Simulation summary

TASK gives an As dangling bond (backed by two Ga and one In) with added F near the interface of Al2O3 on In0.5Ga0.5As(110) (1.0 Å into the In0.5Ga0.5As from interface 2, the lower (110) face of In0.5Ga0.5As against Al2O3) (remark: one site in one model; a metastable level in HSE06; a lower structure may be missing; the passivant doesn't stay bonded at the defect; the defect moves or rebonds away from this site; its depth differs with its charge; the same calculation in HSE06 missed its lab check) a transition level above valence band of In0.5Ga0.5As (-1/-2) of 0.14 eV.